| Crystal | Space group | Case | Functional | Remark | Result |
|---|---|---|---|---|---|
| Ni5Ga3 | Cmmm | with the a axis shorter than b | RPBE | not checked against measurements | square of the intraband plasma energy along the a axis 18.0 eV²; square of the intraband plasma energy along the b axis 12.5 eV²; squared Drude plasma frequency (ħω_p)² along c 14.1 eV² |
| CrB-type YSi | Cmcm | - | r2SCAN+SOC | not checked against measurements | square of the intraband plasma energy along the a axis 4.18 eV²; square of the intraband plasma energy along the b axis 8.02 eV²; squared Drude plasma frequency (ħω_p)² along c 30.8 eV² |
| C40 TaSi2 | P6222 | - | r2SCAN+SOC | not checked against measurements | square of the intraband plasma energy along the a axis 10.9 eV²; squared Drude plasma frequency (ħω_p)² along c 17.3 eV² |
| Cu2HfIn | #225 | - | RPBE | not checked against measurements | squared free-carrier (Drude) plasma energy 28.0 eV² |
| V3B2 | P4/mbm | - | RPBE | not checked against measurements | square of the intraband plasma energy along the a axis 12.5 eV²; squared Drude plasma frequency (ħω_p)² along c 21.2 eV² |
| B19 WIr | - | - | DFT (PBEsol) | not checked against measurements | square of the intraband plasma energy along the a axis 46.1 eV²; square of the intraband plasma energy along the b axis 48.6 eV²; squared Drude plasma frequency (ħω_p)² along c 39.0 eV² |
| Li2AgAl | F-43m | - | DFT (r2SCAN) | not checked against measurements | squared free-carrier (Drude) plasma energy 60.8 eV² |
| fcc elemental lithium | - | - | DFT (PBEsol) | not checked against measurements | squared free-carrier (Drude) plasma energy 44.1 eV² |
| B2 ruthenium monosilicide | - | - | DFT (r2SCAN) | not checked against measurements | squared free-carrier (Drude) plasma energy 33.1 eV² |
| Cu3Au-type TiIr3 | - | - | RPBE | not checked against measurements | squared free-carrier (Drude) plasma energy 33.7 eV² |
| hcp calcium metal | #194 | - | RPBE | not checked against measurements | square of the intraband plasma energy along the a axis 9.81 eV²; squared Drude plasma frequency (ħω_p)² along c 15.7 eV² |
| Ti2AlN | #194 | - | DFT (PBEsol) | not checked against measurements | square of the intraband plasma energy along the a axis 15.5 eV²; squared Drude plasma frequency (ħω_p)² along c 11.7 eV² |
| Ru2Si | #62 | - | r2SCAN+SOC | not checked against measurements | square of the intraband plasma energy along the a axis 7.79 eV²; square of the intraband plasma energy along the b axis 19.1 eV²; squared Drude plasma frequency (ħω_p)² along c 9.05 eV² |
| LiRuGa2 | #225 | - | RPBE | not checked against measurements | squared free-carrier (Drude) plasma energy 40.6 eV² |
| D022 NbPd3 | - | - | RPBE | not checked against measurements | square of the intraband plasma energy along the a axis 21.8 eV²; squared Drude plasma frequency (ħω_p)² along c 11.6 eV² |
| Os2Al3 | #139 | - | r2SCAN+SOC | not checked against measurements | square of the intraband plasma energy along the a axis 20.2 eV²; squared Drude plasma frequency (ħω_p)² along c 4.95 eV² |
| CaAg2Ge2 | #139 | - | RPBE | not checked against measurements | square of the intraband plasma energy along the a axis 21.3 eV²; squared Drude plasma frequency (ħω_p)² along c 39.1 eV² |
| Heusler LiAg2In | - | - | RPBE | not checked against measurements | squared free-carrier (Drude) plasma energy 59.8 eV² |
| CaPd2P2 | #139 | - | DFT (r2SCAN) | not checked against measurements | square of the intraband plasma energy along the a axis 20.0 eV²; squared Drude plasma frequency (ħω_p)² along c 38.0 eV² |
| TiPt8 | #139 | - | r2SCAN+SOC | not checked against measurements | square of the intraband plasma energy along the a axis 21.4 eV²; squared Drude plasma frequency (ħω_p)² along c 27.0 eV² |
| hexagonal tungsten monocarbide | #187 | - | r2SCAN+SOC | not checked against measurements | square of the intraband plasma energy along the a axis 7.87 eV²; squared Drude plasma frequency (ħω_p)² along c 8.28 eV² |
| L12 Pt3Ag | #221 | - | r2SCAN+SOC | not checked against measurements | squared free-carrier (Drude) plasma energy 30.5 eV² |
| Ta2Be | #140 | - | RPBE | not checked against measurements | square of the intraband plasma energy along the a axis 15.0 eV²; squared Drude plasma frequency (ħω_p)² along c 22.3 eV² |
| B2 ruthenium monoaluminide | #221 | - | r2SCAN+SOC | not checked against measurements | squared free-carrier (Drude) plasma energy 61.9 eV² |